formula & case & method & remark & result \\
\hline
Si0.09375Ge0.90625/Si on Si0.25Ge0.75(110) & - & HSE06 + SOC & - & conduction band lineup (Si measured from Si$_{0.09375}$Ge$_{0.90625}$) -0.460 eV; valence band lineup (Si$_{0.09375}$Ge$_{0.90625}$ measured from Si) 0.598 eV; calculated band gap of Si$_{0.09375}$Ge$_{0.90625}$ 0.771 eV; calculated band gap of Si 0.909 eV \\
tetragonal PrOCl (001)/rhombohedral NaYS$_{2}$ (10$\bar{1}$4) interface & - & r2SCAN+rVV10 with HSE06 band edges & 4f levels left out & valence band lineup (PrOCl measured from NaYS$_{2}$) -1.62 eV; conduction band lineup (PrOCl measured from NaYS$_{2}$) 1.09 eV \\
hexagonal Zr$_{5}$Al$_{3}$C (10$\bar{1}$0)/TiO$_{2}$ (100) [P4$_{2}$/mnm] interface & - & r2SCAN+rVV10 & this method failed a lab check: work of separation & interface separation energy 2.12 J m-2 \\
γ-AgI (100)/tetragonal HgCdTe$_{2}$ (001) [zincblende (100)] interface & - & r2SCAN+rVV10 with HSE06 band edges & not checked against measurements & valence band lineup (AgI measured from HgCdTe$_{2}$) -0.30 eV; conduction band lineup (AgI measured from HgCdTe$_{2}$) 1.55 eV \\
orthorhombic Zn$_{2}$SnO$_{4}$ (101) [spinel (111)]/trigonal Hf$_{2}$N$_{2}$S (0001) interface & - & r2SCAN+rVV10 with HSE06 band edges & - & valence band lineup (Zn$_{2}$SnO$_{4}$ measured from Hf$_{2}$N$_{2}$S) -1.92 eV; conduction band lineup (Zn$_{2}$SnO$_{4}$ measured from Hf$_{2}$N$_{2}$S) -0.86 eV \\
C2/c Ta6S(10-1) on P42/nmc HfO2(001) & - & r2SCAN+rVV10 & - & shortest distance across the interface 2.07 Å; interface dipole potential step ΔV -0.41 eV \\
rhombohedral NiS (02$\bar{2}$1)/cubic InSb (110) & - & r2SCAN+rVV10 with HSE06 band edges & this method failed a lab check: a barrier's change between two metals on one substrate & n-SBH -0.12 eV; p-SBH 0.21 eV \\
Nb2Se3 on AlGaN2(000-1) & - & r2SCAN & - & areal energy density of the interface 1.55 J m-2 \\
In(101) on TiO2(101) (anatase structure) & - & r2SCAN+rVV10 with HSE06 band edges & - & n-SBH 0.11 eV \\
monoclinic MoO$_{2}$ (010)/palmierite-type Ba$_{3}$V$_{2}$O$_{8}$ (0001) interface & - & r2SCAN+rVV10 & this method failed a lab check: work of separation & interface separation energy 0.37 J m-2 \\
orthorhombic SnS (100)/orthorhombic ScAlN$_{2}$ (100) [wurtzite (11-20)] interface & - & r2SCAN+rVV10 & - & interface separation energy 1.23 J m-2; shortest distance across the interface 2.21 Å; interface dipole potential step ΔV 1.95 eV \\
junction between Sr$_{0.5}$Ca$_{0.5}$Sn$_{0.5}$Ge$_{0.5}$O$_{3}$ and LaAlO$_{3}$, (001) orientation, at the in-plane lattice constant of LaAlO$_{3}$ & - & a dielectric-dependent hybrid + SOC & this method failed a lab check: barrier for electrons & conduction band lineup (LaAlO$_{3}$ measured from Sr$_{0.5}$Ca$_{0.5}$Sn$_{0.5}$Ge$_{0.5}$O$_{3}$) 1.460 eV \\
junction between SrHfO$_{3}$ and Pb$_{0.5}$Sr$_{0.5}$SnO$_{3}$, (001) orientation, at the in-plane lattice constant of SrHfO$_{3}$ & - & a dielectric-dependent hybrid + SOC & this method failed a lab check: barrier for electrons & conduction band lineup (Pb0.5Sr0.5SnO3 measured from SrHfO3) -2.341 eV \\
MAX-phase Ti$_{2}$AlN (0001)/monoclinic Ga$_{4}$GeO$_{8}$ (20$\bar{1}$) & - & r2SCAN+rVV10 with HSE06 band edges & this method failed a lab check: a barrier's change between two metals on one substrate & n-SBH 0.49 eV; p-SBH 3.76 eV \\
Zn0.8125Mg0.1875Se0.4375Te0.5625/Al0.6875Ga0.3125As0.375Sb0.625 on InP(110) & - & HSE06 + SOC & - & valence band lineup (Zn$_{0.8125}$Mg$_{0.1875}$Se$_{0.4375}$Te$_{0.5625}$ measured from Al$_{0.6875}$Ga$_{0.3125}$As$_{0.375}$Sb$_{0.625}$) -0.810 eV; calculated band gap of Zn$_{0.8125}$Mg$_{0.1875}$Se$_{0.4375}$Te$_{0.5625}$ 1.972 eV; calculated band gap of Al$_{0.6875}$Ga$_{0.3125}$As$_{0.375}$Sb$_{0.625}$ 1.288 eV \\
PtGa$_{2}$/CdSe (10$\bar{1}$0) stack & - & r2SCAN & - & areal energy density of the interface 0.59 J m-2 \\
tetragonal PtS (101)/rhombohedral NaHF$_{2}$ (01$\bar{1}$2) interface & - & r2SCAN+rVV10 with HSE06 band edges & - & valence band lineup (PtS measured from NaHF$_{2}$) 5.11 eV; conduction band lineup (PtS measured from NaHF$_{2}$) -2.74 eV \\
hexagonal MoN (10$\bar{1}$0)/fcc Au (100) interface & - & r2SCAN+rVV10 & - & interface separation energy 2.28 J m-2; shortest distance across the interface 2.16 Å; contact potential -0.89 eV \\
monoclinic TiO (20$\bar{1}$)/tetragonal AcOBr (001) & - & r2SCAN+rVV10 with HSE06 band edges & this method failed a lab check: a barrier's change between two metals on one substrate & n-SBH 0.35 eV; p-SBH 4.84 eV \\
amorphous Si$_{0.9}$Zr$_{0.1}$O$_{1.22}$N$_{0.52}$/GaN & - & r2SCAN & a learned potential made the glass & mass density of the insulator 2.678 g/cm^3; gate dielectric optical permittivity ε$_{opt}$ 2.774 \\
TiAl(101) on C-ended Ti3AlC(001) (antiperovskite structure) & - & r2SCAN+rVV10 & - & work of interfacial separation per unit area 3.43 J m-2; metal–substrate work of adhesion W$_{a}$ (not exceeding 2σ_metal) 3.43 J m-2; Young's contact angle 48 deg; interface spacing 1.96 Å \\
Al_Si substitutional defect at the Ti$_{3}$SiC$_{2}$(0001)//4H-SiC(0001) interface & 3.05×10¹⁴/cm² & r2SCAN & a lone dopant may differ; an idealized interface; this method failed its lab check on Si and Ge & electron barrier change due to interface doping, Φ$_{Bn}$(doped) − Φ$_{Bn}$(clean) 1.06 eV \\
HfGa$_{2}$/Si (001) stack & - & r2SCAN & - & areal energy density of the interface 1.02 J m-2 \\
Pm-3m FeCo(110) on R-3m Cs2O(0001) & - & r2SCAN+rVV10 with HSE06 band edges & this method failed a lab check: a barrier's change between two metals on one substrate & n-SBH 1.66 eV; p-SBH 0.61 eV \\
Cr on AlN(000-1) & - & r2SCAN & - & areal energy density of the interface 3.44 J m-2 \\
Zr$_{6}$FeAl$_{2}$/β-Ga$_{2}$O$_{3}$ (100) stack & - & r2SCAN with HSE06 band edges & this method failed its lab check & n-SBH 0.04 eV; p-SBH 4.14 eV \\
HfO$_{2}$ (110) (polar orthorhombic hafnia type)/TiAl (101) interface & - & r2SCAN+rVV10 with HSE06 band edges & - & n-SBH 1.86 eV \\
crystalline Pt$_{3}$Nb in contact with amorphous HfO$_{2}$, with 7 interfacial O atoms per nm² & - & r2SCAN with HSE06 band edges & a learned potential made the glass; doubtful & p-SBH 2.375 eV \\
I-42d AgInS2(110) on P-4m2 AlGaAs2(112) [zincblende (110)], fit 2 & - & r2SCAN+rVV10 with HSE06 band edges & not checked against measurements & valence band lineup (AgInS$_{2}$ measured from AlGaAs$_{2}$) -0.73 eV; conduction band lineup (AgInS$_{2}$ measured from AlGaAs$_{2}$) -1.03 eV \\
NiAs-type RhTe (10$\bar{1}$0)/rhombohedral NaInSe$_{2}$ (10$\bar{1}$4) & - & r2SCAN+rVV10 with HSE06 band edges & this method failed a lab check: a barrier's change between two metals on one substrate & n-SBH 0.82 eV; p-SBH 0.96 eV \\
tetragonal TiAl (110)/δ-ZnCl$_{2}$ (010) interface & - & r2SCAN+rVV10 & - & shortest distance across the interface 2.40 Å; interface dipole potential step ΔV -1.52 eV \\
InAs0.75P0.25/InP0.875Sb0.125 on InP0.875Sb0.125(001) & - & HSE06 + SOC & - & conduction band lineup (InP$_{0.875}$Sb$_{0.125}$ measured from InAs$_{0.75}$P$_{0.25}$) 0.247 eV; valence band lineup (InAs$_{0.75}$P$_{0.25}$ measured from InP$_{0.875}$Sb$_{0.125}$) 0.109 eV; calculated band gap of InAs$_{0.75}$P$_{0.25}$ 0.558 eV; calculated band gap of InP$_{0.875}$Sb$_{0.125}$ 0.915 eV \\